compound, case, method, remark, result
(2×1) dimer reconstruction of silicon (100) bearing one chemisorbed hydrogen atom on each dimer atom, "reaction Si-H* + SiH3(NMe2) → Si-SiH3* + HNMe2 (ligand exchange on a hydrogen-ended surface), 1.18 nm² cell", RPBE//r2SCAN+rVV10, not checked against measurements, "energy of adsorption of the unreacted species (exothermic taken as negative) 0.26 eV; reaction energy from separated reactants to separated products 0.09 eV; energy of reaction with all products still adsorbed, relative to the isolated reactants 0.29 eV; ΔE_des (gaseous product) -0.20 eV"
(0001) surface of β-Si3N4 terminated by NH2 (6.0 nm⁻²) and NH (6.0 nm⁻²), "etch step (*N)2(*NH)SiH + HCl(g) → (*N)2(*NH)SiCl + H2(g) (HCl replacing H), 1.50 nm² cell", rev-vdW-DF2//r2SCAN+rVV10, not checked against measurements; a proton is already shared or passed in the adsorbed state, adsorption energy of the pre-reaction complex (negative if exothermic) -1.06 eV
H-covered Ge(001)-2×1, "reaction Ga(CH3)3(g) + H* → Ga(CH3)2* + CH4(g) (exchange with a surface group; the two bonds swap partners) at a surface Ge atom, 2.56 nm² cell", ωB97M-V//r2SCAN+rVV10, not checked against measurements, "precursor-state adsorption energy before reaction (negative = bound) -0.49 eV; reaction energy from separated reactants to separated products -1.08 eV; E(adsorbed products) − E(separated reactants), before desorption -1.30 eV; energy required to desorb the gaseous product 0.22 eV"
α-quartz SiO2(0001) at a coverage of 9.7 F nm⁻², "etch step (*O)SiF3 + H2O(g) → *OH + SiF3(OH)(g) (H2O breaking the last Si-O back bond; once the site has reacted with 1 HF), 1.44 nm² cell", r2SCAN+rVV10, not checked against measurements, "adsorption energy of the pre-reaction complex (negative if exothermic) -0.35 eV; reaction energy from separated reactants to separated products 0.25 eV; reaction energy ΔEr (free reactants to adsorbed products, desorption excluded) -0.33 eV; E_des of the gaseous product 0.59 eV"
"fluorinated α-Al2O3(0001), with 10.2 F per nm²", "ligand transfer F* + Zn(CH3)2 → CH3* + ZnF(CH3), which hands CH3 to a top Al atom (originally bonded to 2 O and 2 F), 1.37 nm² cell", RPBE//r2SCAN+rVV10, not checked against measurements; the starting site has a lower form, "adsorption energy of the unreacted molecule (negative = exothermic) 0.23 eV; reaction energy from the separated reactants to the separated products 0.54 eV; energy of the adsorbed products relative to the separated reactants, before desorption 0.36 eV; E_des(product) 0.18 eV"